Simulation summary

Crystal	System	Method	Remark	Isotropic part of the ⁶⁷Zn hyperfine interaction [MHz]	Principal ⁶⁷Zn hyperfine coupling constant of smallest magnitude [MHz]	⁶⁷Zn hyperfine principal value (intermediate in magnitude) [MHz]	⁶⁷Zn hyperfine principal value (largest in magnitude) [MHz]
amorphous In-Zn-O with In:Zn = 1:2	Zn atom (neighbours O at 1.92, 1.98 and 1.99 Å; H at 1.63 Å; nearest metal Zn at 2.71 Å; 1.63 Å from the defect) at an O vacancy holding one H (charge 0; as H on metal; the missing O was bonded to 1 In and 3 Zn; nearest metals Zn at 2.0 Å, Zn at 2.3 Å, Zn at 2.3 Å, In at 2.4 Å and Zn at 2.7 Å)	r2SCAN meta-GGA	not checked against measurements; a learned potential made the glass; it may ionize in a larger cell; the isotropic part lacks core polarization; this form is never the stable one in HSE06	14.3	12.9	13.3	16.7